Calculated properties

a Li2Te(111)/Ge(110) junction, lattice match 2 was studied in r2SCAN+rVV10 with HSE06 band edges, where its valence-band offset (Li2Te minus Ge) equals -1.02 eV and its conduction-band offset (Li2Te minus Ge) equals 1.23 eV.